DFT results

- Rb2TiP2 [Ibam], at 300 K: r2SCAN+rVV10 median heat-carrier speed in the most thermally conductive direction 3.3 km s⁻¹, median lifetime of heat-carrying phonons along the direction of highest thermal conductivity 2.2 ps